a mean-field microkinetic model on RPBE//rev-vdW-DF2 (worse than guessing on published processes) predicts that thermal ALD of ScSi on Sc/Si-terminated ScSi(010) (axes c < a < b) from Sc(N(CH3)2)3, then SiH3CH3 (doses: 10 Pa for 2 s then 100 Pa for 10 s, with 5 s purges) (remark: this model missed its lab check; the model has no silicide that is richer in Si; growth from the precursor alone may be false; the model has no sink for the precursor's carbon, so any that stays limits growth; saturation is unsure, as dense layers rebuild the surface; unlimited, CVD-like growth from an endless supply of gas, with solid C favoured) has a net Sc growth per cycle at 400 °C of 0.36 atoms/nm².